DFT results

With DFT (r2SCAN), we obtain for Cs2HfCl6 (space group Fm-3m) a ρ of 3.806 g/cm^3, a nearest-neighbor distance averaged over all atoms of 2.729 Å, a cell parameter a of 10.47 Å and an avg. NN distance at the Hf site (6 neighbors) of 2.450 Å. As measured, Cs2HfCl6 (Fm-3m) has a density of 3.9 g/cm³ (single crystal) and a = 10.395 Å (K2PtCl6 type).